compound & symmetry & method & result \\
\hline
PbPtLi$_2$ & F-43m, #216 & r2SCAN+rVV10 & ΔE$_f$ -0.49 eV atom⁻¹ \\
Ba$_5$Ge$_3$H (112) & I4/mcm, #140 & r2SCAN+rVV10 & vacuum work function 2.03 eV \\
Sb in GaN & - & VASP (HSE06 on PBE+U geometries) & E$_t$ − E$_v$ 1.189 eV; luminescence photon energy 1.78 eV; C$_n$,rad 1.97 10⁻¹³ cm³/s \\
Al$_2$CrMoB$_2$ & Amm2, #38 & DFT-r2SCAN & average volume per atom 10.9 Å3/atom \\